First-principles data

We ran r2SCAN on Zr2Co in I4/mcm and found that its rms atomic displacement of zirconium per Cartesian direction at 298 K is 0.084 Å and its rms atomic displacement of cobalt per Cartesian direction at 298 K is 0.089 Å.